DFT results

HSE06 predicts that a copper dopant on a gallium site in GaN (charge +1, spin 3/2, about C3v symmetry, nucleus: N with 1 Cu at 1.96 Å and 3 Ga at 1.97 Å, 1.96 Å from the atom with the most spin) has an isotropic ¹⁴N hyperfine coupling a of 10.1 MHz, an axial ¹⁴N hyperfine coupling b (A∥ = a + 2b) of 5.40 MHz, a quadrupole coupling eQVzz/h of ¹⁴N of 1.99 MHz, a field-gradient asymmetry η of 0.00, a net spin on the atom (in its Voronoi cell) of 0.424 electrons and a net s spin on the atom (in its PAW sphere) of 0.016 electrons. DD-PBE0 on HSE06 geometries predicts that titanium at an interstitial site in beta-Si3N4 in No. 176 (charge +2, spin 1, about S6 symmetry, nucleus: N with 3 Si at 1.77 to 1.78 Å and 1 Ti at 2.39 Å, 2.39 Å from the atom with the most spin, mean of 6 alike) has an isotropic ¹⁴N hyperfine coupling a of -0.67 MHz, an axial ¹⁴N hyperfine coupling b (A∥ = a + 2b) of -0.15 MHz, a quadrupole coupling eQVzz/h of ¹⁴N of -1.43 MHz and a net spin on the atom (in its Voronoi cell) of 0.011 electrons. PBEsol on HSE06 geometries gives N on Al's site in wurtzite AlN in P63mc (charge +1, spin 1/2, about Cs symmetry, nucleus: N with 1 N at 1.44 Å and 3 Al at 1.98 to 2.11 Å, 1.44 Å from the atom with the most spin) an isotropic ¹⁴N hyperfine coupling a of 0.01 MHz, an axial ¹⁴N hyperfine coupling b (A∥ = a + 2b) of 3.64 MHz, a quadrupole coupling eQVzz/h of ¹⁴N of 5.56 MHz and a net spin on the atom (in its Voronoi cell) of 0.066 electrons. r²SCAN on HSE06 geometries predicts that a vacancy of N next to a vacancy of Si in Si2N2O in Cmc21 (charge +1, spin 1, about C1 symmetry, nucleus: N with 1 N at 1.40 Å and 2 Si at 1.87 to 1.93 Å, 3.67 Å from the atom with the most spin) (remark: in a test radical the isotropic part was over 25% off the all-electron value) has an isotropic ¹⁴N hyperfine coupling a of 14.2 MHz and an axial ¹⁴N hyperfine coupling b (A∥ = a + 2b) of 10.8 MHz.